Computed values

| crystal | system | method | remark | minimum bond distance r_min(Ga–O) [Å] | maximum Ga–O bond length [Å] | d(Ga–F_ads) [Å] |
|---|---|---|---|---|---|---|
| clean β-Ga2O3(010) surface | surface Ga atom (bonded to 3 O, and to F of the adsorbate; 0.1 Å below the adsorbate-free surface's top heavy atom) beside reacted hexafluorobutadiene (split into F (on Ga) and C4F5 (on Ga and O)), coverage 0.73 per nm² | r2SCAN+rVV10 | the surface is metastable, as it has a lower form; other products may be lower | 1.81 | 1.88 | 1.77 |